NiPdSi (P-62m) by r2SCAN -> bulk modulus B 191 GPa
Y2Sc12Se15S (P-4m2) by r2SCAN -> cell length a 7.718 Å, lattice parameter c 10.91 Å
TiNb4WC4 (P-1), Sc(Ti), site fraction 1/4 by PBEsol -> density of states N(E) averaged over approximately EF ± 0.4 eV 0.394 states/eV per atom
ZrF4 (Ccce), sheet, 3 layers by rVV10 -> E_vac − E_CBM 4.53 eV
(100) Ti2ZnSn surface (I4/mmm), 4.0 Å thin film by PBEsol+DMFT -> long-time d-shell moment in the paramagnet (maximum over sites) 0.824 μB, largest instantaneous d-shell moment m_inst 1.833 μB, quasi-particle mass in units of the bare band mass 1.948
chalcopyrite AgAlTe2, Hg(Al), site fraction 1/8 by HSE06 -> substitution energy E_sub 1.86 eV
Sr2Au (Pnnm), neutral Sr interstitial, 24-atom cell by SOGGA -> density of states N(E) averaged over approximately EF ± 0.4 eV 0.737 states/eV per atom
Ca2BiF (P21/c) by PBEsol -> atomic volume 25.7 A^3/atom
MgTi5 (P-6m2), neutral Ti(Mg), periodic cell with 24 atoms by r2SCAN -> density of states N(E) averaged over approximately EF ± 0.4 eV 1.057 states/eV per atom
W7Mo5 (Cmmm), Re(W) (site 2 of 3), site fraction 1/14 by BEEF-vdW -> density of states N(E) averaged over approximately EF ± 0.4 eV 0.601 states/eV per atom
spinel Mg2SiO4, Cd(Si), 25% Cd doping by r2SCAN+rVV10 -> total spin magnetic moment of the cell 2 μB, largest local magnetic moment (spin contribution) 0.424 μB
Nb4AlGeC2 (P-6m2) by r2SCAN -> density of states N(E) averaged over approximately EF ± 0.4 eV 0.399 states/eV per atom
Ca2Pd4AlGe3 (P-4m2), neutral Pd interstitial, 30-atom cell by r2SCAN+SOC -> density of states N(E) averaged over approximately EF ± 0.4 eV 0.447 states/eV per atom
(100) Y2RuF2 surface (I4/mmm), 3.5 Å thin film by BEEF-vdW (remark: doubtful: it includes the strain energy of another functional's geometry) -> specific surface energy 1.06 J/m^2
Sr3Pd4Sb4 (Pmmm), neutral V(Sr) (12-fold site), periodic cell with 33 atoms by HSE06 -> density of states N(E) averaged over approximately EF ± 0.4 eV 0.273 states/eV per atom
Pd2Co3NiSn8 (P1) by HSE06 -> density of states N(E) averaged over approximately EF ± 0.4 eV 0.365 states/eV per atom, E_mix (ref. PdNi2Sn4 and PdCo2Sn4, both C2/m) -3.017 meV per atom
Ir8SiO15 (R3), close pair by SG4 (remark: doubtful: it includes the strain energy of another functional's geometry) -> pair binding energy (negative = bound) 1.819 eV
V2CoAl (I4/mmm), neutral Vac(Al), 32 atoms per supercell, pure elements as reference by r2SCAN (remark: doubtful: it includes the strain energy of another functional's geometry) -> E_form 3.45 eV
Cd2OS (Cm) by HISS -> theoretical band gap Eg 1.70 eV
(11-20) RbK3Na2As2 surface (P3m1), 5.3 Å thin film by PET-OMat-S (machine-learned potential) -> specific surface energy 0.18 J/m^2
RbC2N2I3 (Pmmn), neutral V(N), periodic cell with 32 atoms by r2SCAN (remark: doubtful: differences from other cells or methods may come from unequal k-meshes, smearings or other settings) -> largest local magnetic moment (spin contribution) 0.619 μB
WPt5Zn4 (P4/mmm) by HSE06 -> density of states N(E) averaged over approximately EF ± 0.2 eV 0.248 states/eV per atom
In2TeSe (Cm), two-dimensional (2D) nanosheet, 4-layer stack by HSE06+D3 -> effective mass of electrons 0.26 m₀
(001) PdAgO2 surface (P2/m), 14.0 Å thin film by PBEsol -> vacuum work function 5.49 eV